{"formula": "Ti4Mn16AlGa3", "sg": "P-43m", "xc": "vdW-DF2", "remark": "doubtful: it includes the strain energy of another functional's geometry", "mixing enthalpy with respect to F-43m TiMn4Al and F-43m TiMn4Ga [meV atom⁻¹]": -25.44}